* Ga2Al3O8 (C2/m): r²SCAN crystal density 4.57 g/cm3, energy relative to competing phases 93 meV per atom, energy of cohesion 5.62 eV per atom, DOS at E_F 0.25 per eV per atom
* Bi2O3F (Amm2): r²SCAN+rVV10 average volume per atom 16.5 Å³ per atom
* Pr3HfAs2F7 (P-3m1): r²SCAN (remark: 4f moments left out) total magnetic moment per atom 0.00 μ_B/atom
* Bi2GaO5 (Cmc21), wavelength: 555, thickness: 200: r²SCAN solar absorptance of a flat surface 81 %, luminous transmittance in daylight (200 nm film) 14 %, width of the hyperbolic energy window 0.30 eV, 555 nm reflectivity contrast between light polarizations 3 points
* MgNbN2 (I41/amd): r²SCAN E_form -1.26 eV per atom
* Cs7Cu7O12(O2)2 (P-1): r²SCAN+U total magnetic moment per atom 0.00 μ_B/atom
* wurtzite BBi: HSE06, on the structure from r²SCAN+rVV10 electronic contribution to the relative permittivity at the HSE06 level 13.45
* InSbS4 (I-4): HSE computed band gap E_g 2.78 eV
* AuAlS2(100) (I-42d): r²SCAN (remark: perhaps lowered by a distortion) surface energy 0.28 J/m²
* CuNb3O8 (P2_1/c): r²SCAN LTC in the direction of easiest heat flow at 300 K from the phonon Boltzmann equation at the r2SCAN level 2.55 W/m·K
* Rb6ZnTl6Ge6 (R-3): GGA-PBEsol E_form -0.05 eV per atom
* Cs8Rb9O4 (P-3), wavelength: 633, thickness: 10: r²SCAN 633 nm reflectivity contrast between light polarizations 22 points
* RhVO4 (Imma): r²SCAN+U shear modulus 75 GPa, elastic modulus 195 GPa
* Pt2TiO6 (P4_2/mnm), temperature: 300: r²SCAN lattice thermal conductivity κ_L in the c direction at 300 K from the phonon BTE with the r2SCAN functional 32.79 W/m·K
* MgBe2O3 (Cmc2_1): r²SCAN r2SCAN electronic dielectric constant 2.90
* Lu5Y5Ni4Pt4Au2Sn2Bi4Sb4 (I-4), temperature: 300: r²SCAN relative weight of four-phonon processes in the scattering of heat-conducting phonons at 300 K (r2SCAN Boltzmann transport) 3.0 %, Λ_50 at 300 K (phonon BTE, r2SCAN) 80.6 nm
* WOF6(100) (Cm): r²SCAN+U+rVV10 surface energy 0.12 J/m²
* Pb4Sn2Sb2O13 (C222_1): HSE computed minimum vertical gap between the valence and conduction bands 2.48 eV
* Ta4Co25 (I-43m): r²SCAN bulk modulus B_0 212 GPa
* ordered Mg0.75Hg0.25S (P-4m2): r²SCAN shear modulus 19 GPa, elastic modulus 51 GPa
* CoAl(BO3)2 (R-3), temperature: 300: r²SCAN+U maximum directional κ_L at 300 K from the r2SCAN+U phonon Boltzmann transport equation 50.71 W/m·K, orientation-averaged κ_ph at 300 K with all elements monoisotopic (Boltzmann transport, r2SCAN with a Hubbard U correction) 47.93 W/m·K, Γ_4ph/Γ_total of heat-carrying phonons at 300 K (r2SCAN+U, BTE) 2.0 %, r2SCAN+U BTE phonon MFP at 50% thermal conductivity accumulation at 300 K 64.9 nm, κ_L along a at 300 K (BTE, r2SCAN+U) 50.71 W/m·K, b-axis κ_L at 300 K from the phonon BTE with r2SCAN+U 50.71 W/m·K
* Fe5Ti2WO12 (P1): r²SCAN+U energy relative to competing phases 22 meV per atom
* PdAu2Po3Te3 (P31m): r²SCAN crystal density 10.24 g/cm3, energy relative to competing phases 25 meV per atom, energy of cohesion 2.82 eV per atom, DOS at E_F 0.51 per eV per atom
* Pr2BC2 (C2/m): r²SCAN crystal density 6.32 g/cm3, energy relative to competing phases -18 meV per atom, DOS at E_F 0.25 per eV per atom
* L12 TaIr3 (Pm-3m): r²SCAN crystal density 21.24 g/cm3, energy relative to competing phases -160 meV per atom, energy of cohesion 8.08 eV per atom, DOS at E_F 0.28 per eV per atom [observed: density = 20.6 g/cm³ (approximate)]
* Mg2Al3Si5 (P4/mmm): r²SCAN E_form 0.26 eV per atom
* Ba2Al3BS8 (Pm): r²SCAN TD-DFT reflectivity R at λ = 58.4 nm 9.3 %, TD-DFT reflectivity R at λ = 30.4 nm 0.31 %, inverse absorption coefficient α⁻¹ at 58.4 nm from time-dependent density functional theory 12.5 nm, inverse absorption coefficient α⁻¹ at 30.4 nm from time-dependent density functional theory 158.9 nm
* wurtzite MgTe: HSE computed band gap E_g 3.37 eV [observed: band gap = 3.49 eV (β, wurtzite, direct)]
* CaDy2Ta2WN6 (Pnma): r²SCAN (remark: without scattering by electrons; metallic, and in good metals electrons carry most of the heat; the lattice part leaves out scattering by electrons, so may be too high) lattice thermal conductivity along the a axis at 300 K from the Boltzmann transport equation with r2SCAN 10.93 W/m·K, κ_L along b at 300 K (r2SCAN, phonon BTE) 5.88 W/m·K, lattice thermal conductivity κ_L in the c direction at 300 K from the phonon BTE with the r2SCAN functional 6.90 W/m·K, average LTC at 300 K excluding isotope scattering, from r2SCAN Boltzmann transport calculations 8.00 W/m·K, LTC in the direction of easiest heat flow at 300 K from the phonon Boltzmann equation at the r2SCAN level 10.93 W/m·K
* YZrSi2O3N3 (Cc): HSE computed minimum vertical gap between the valence and conduction bands 4.40 eV, computed band gap with SOC 4.24 eV
* ordered ScGa0.5Al0.5(110) (Fm-3m): r²SCAN+rVV10 electron work function 3.76 eV
* CaN4 (P4/mbm): r²SCAN, from the Fermi surface mean intraband plasma frequency 2.99 eV